Q: What does transition-state theory on r²SCAN+rVV10 (no better than guessing on published processes) give for the initial uptake of bis(ethylcyclopentadienyl)ruthenium after the inhibitor trichloro(propyl)silane (100 Pa; a full layer wherever it stays) on bare Cu(111) against SiOCH (modelled by methylated amorphous SiO2 with 2.8 Si-CH3 and 1.4 OH per nm²) (P_prec = 10 Pa) (remark: this method missed its lab check on sticking probabilities; first steps on ideal surfaces, not a film's selectivity; one patch of a glass that a learned potential made; the slab may have a lower form; this approach missed its lab check on selectivity; uptake on Cu(111) may be too high; uptake on SiOCH may be too high)?
A: The log10 of the uptake rate on Cu(111) over that on SiOCH (250 °C) is 9.1.